Computed values

formula; space group; system; method; isotropic hyperfine parameter A_iso of ¹⁴N [MHz]; ¹⁴N dipolar HFCC A_dip (A∥ = A_iso + 2A_dip) [MHz]; ¹⁴N nuclear quadrupole coupling constant [MHz]; spin density integrated over the atom's Voronoi cell [electrons]
wurtzite gallium nitride; P63mc, no. 186; nearest-neighbor Cd_Ga–Cd_Ga pair, charge +1, spin 3/2, about C1 symmetry, nucleus: N with 3 Ga at 1.94 to 1.96 Å and 1 Cd at 2.23 Å, 3.6 Å from the atom with the most spin; DD-PBE0 on HSE06 geometries; 4.56; 6.82; 2.76; 0.429